DFT results

| formula | system | theory | remark | formation energy with Fermi level in mid gap [eV] | most stable charge with Fermi level in mid gap [e] | formation energy with Fermi level at valence band top (charge +1) [eV] | formation energy with Fermi level at valence band top (charge 0) [eV] | formation energy with Fermi level at valence band top (charge -1) [eV] | formation energy with Fermi level at valence band top (charge -2) [eV] |
|---|---|---|---|---|---|---|---|---|---|
| B3 aluminum arsenide | Rh-for-Al substitution, with the pure elements as reservoirs | HSE06 | a hybrid suits this metal reservoir poorly; not checked against measurements | 2.08 | 0.00 | 1.54 | 2.08 | 3.35 | 5.37 |